Computed values

Pd2SeS3 in P21; rVV10; enthalpy of formation -0.34 eV per atom
MgZnO<sub>2</sub> (001) surface in #141, thickness t = 8.5 Å; r²SCAN; valence band maximum below the vacuum level 4.60 eV
RuPb<sub>2</sub> in #136; r²SCAN; volume per atom 26.1 Å³ per atom
MgNi2In4 in R-3m, (10-11) surface, 11.1 Å film; SG4 (remark: doubtful: it includes the strain energy of another functional's geometry); γ<sub>surf</sub> 0.97 J m⁻²
Pt<sub>2</sub>AuCu<sub>3</sub>Pd<sub>2</sub> in #69; EAM (force field); polycrystalline shear wave velocity 1.873 km s⁻¹; Debye temperature (elastic) 262.3 K
Ti<sub>2</sub>WGe<sub>2</sub> (101) surface in #127, thickness t = 12.3 Å; r²SCAN; work function Φ 4.02 eV
Ni<sub>6</sub>Au<sub>2</sub>SnPb<sub>11</sub> in #6; GGA-PBEsol; volume per atom 21.9 Å³ per atom
MgCdZn<sub>3</sub>Te<sub>5</sub> (100) surface in #44, thickness t = 8.8 Å; GGA-PBEsol; calculated E<sub>gap</sub> 1.75 eV
dicalcium silicate (Ca<sub>2</sub>SiO<sub>4</sub>) in #15, (001) surface plane, thickness t = 8.9 Å; HSE; calculated E<sub>gap</sub> 5.44 eV
CdZn<sub>4</sub>S<sub>2</sub>Se<sub>3</sub> in #44; r2SCAN+D3(BJ)-ATM (remark: doubtful: it includes the strain energy of another functional's geometry); enthalpy of formation -0.87 eV per atom
MgCd3Zn2S6, (10-10) film, about 12 Å thick ({11-20} on the underlying hexagonal axes), with Te for the outermost S; GGA-PBEsol; calculated E<sub>gap</sub> 2.08 eV
wolframite-type magnesium tungstate in #13, substitutional As impurity at the O site (AsO) (next to 1 W), 1/16 substitution; GGA-PBEsol; calculated occupied-unoccupied gap 0.294 eV
Hf<sub>5</sub>Mn<sub>4</sub>Ga in #123; r²SCAN; unit-cell edge length a 3.289 Å; cell parameter along the c axis 16.40 Å; mass density 11.06 g/cm3; ⟨d<sub>NN</sub>⟩ 2.829 Å; smallest interatomic separation 2.793 Å
Ga<sub>3</sub>AlAs<sub>4</sub> in #160, substitutional Si impurity at the Al site (SiAl) (site 2 of 2), 1/6 substitution; r²SCAN (remark: doubtful); substitution energy E<sub>sub</sub> 2.19 eV
InAlGaP<sub>2</sub>As in #5; r2SCAN+SOC; volume per atom 22.9 Å³ per atom
Ba<sub>2</sub>PdAu<sub>3</sub>Ga<sub>4</sub> in #115, neutral Ba vacancy (VBa), vs. pure elements, 30 atoms/cell; r2SCAN+SOC (remark: doubtful: it includes the strain energy of another functional's geometry); E<sub>form</sub> 3.48 eV
NaAg<sub>2</sub>AlF<sub>6</sub> in #148, substitutional Pb impurity at the Na site (PbNa), 1/4 substitution; DFT-LDA (remark: doubtful: it includes the strain energy of another functional's geometry); substitution energy E<sub>sub</sub> 3.11 eV
W<sub>4</sub>Rh<sub>5</sub>Zn in #123; GGA-PBEsol; average DOS within approximately ±0.2 eV of the Fermi level 0.467 states/eV per atom; isotropic shear modulus μ (Hill approximation) 149.2 GPa; Hill-averaged Young's modulus 381.6 GPa; C11 569.0 GPa; C12 121.3 GPa; C13 197.8 GPa
Heusler ScAu<sub>2</sub>Al, neutral Al vacancy (VAl), vs. pure elements, 32 atoms/cell; r²SCAN (remark: doubtful); E<sub>form</sub> 1.73 eV
Y<sub>3</sub>Ir (010) surface in #62, thickness t = 13.8 Å; r²SCAN; work function Φ 2.87 eV
C11b molybdenum digermanide, substitutional vanadium impurity at the Mo site, 1/9 substitution; HSE; average DOS within approximately ±0.4 eV of the Fermi level 0.198 states/eV per atom
Zr<sub>4</sub>FeCo in #97, substitutional Mo impurity at the Zr site (MoZr), 1/16 substitution; GGA-PBEsol; average DOS within approximately ±0.4 eV of the Fermi level 1.171 states/eV per atom
PdNi<sub>3</sub> in #123; r²SCAN; average DOS within approximately ±0.2 eV of the Fermi level 1.234 states/eV per atom; average Fermi velocity 2.925 10⁵ m/s; spin polarization near the Fermi level -73.76 %; maximum spin magnetic moment on a single atom 0.774 Bohr magnetons
SrLaAuIn in #216; GGA-PBEsol; average DOS within approximately ±0.4 eV of the Fermi level 0.666 states/eV per atom
CdGa<sub>2</sub>GeO<sub>6</sub> (001) surface in #15, thickness t = 5.2 Å; HSE; calculated E<sub>g</sub>^dir 3.431 eV
vanadium dioxide (VO<sub>2</sub>) in #63, (110) surface plane, thickness t = 9.3 Å; r²SCAN; net magnetization 0.33 μB/atom
Ta<sub>4</sub>Cr<sub>3</sub>WN<sub>4</sub> in #107; r²SCAN; volume per atom 11.4 Å³ per atom
MgCd<sub>2</sub>Hg<sub>2</sub>Te<sub>5</sub> in #8; optB86b-vdW; calculated largest energy gap near the Fermi level 0.272 eV; calculated occupied-unoccupied gap 0.272 eV
CuZnGaSe3 in Cm, (010) surface, 7.9 Å film; MS1; EA 3.71 eV
Al<sub>2</sub>B<sub>5</sub>N<sub>7</sub> in #8, neutral Al vacancy (VAl), 70-atom supercell; DD-r2SCANH (remark: doubtful); calculated largest energy gap near the Fermi level 1.858 eV
TaMoS<sub>3</sub>Se in #8, substitutional I impurity at the S site (IS) (site 1 of 3), 1/18 substitution; r2SCAN+D3(BJ); average DOS within approximately ±0.4 eV of the Fermi level 0.420 states/eV per atom
Mg<sub>6</sub>AgAl (100) surface in #139, thickness t = 8.9 Å; r²SCAN; γ<sub>surf</sub> 0.80 J m⁻²